adsorbate-free Mo(110), surface Mo atom (bonded to 10 Mo, and to C of the adsorbate; 0.1 Å above the adsorbate-free surface's top heavy atom) beside intact adsorbed CF2, coverage 0.89 per nm² by RPBE ΔSCF on r2SCAN+rVV10 geometries (remark: its lab check passed, but had no case like this; at best metastable, as a reacted form is lower) -> Mo 3d5/2 core-level binding energy relative to E_F (calibrated against one experimental peak) 227.66 eV, binding energy offset of the molybdenum 3d5/2 photoemission peak from the substrate's own peak -0.24 eV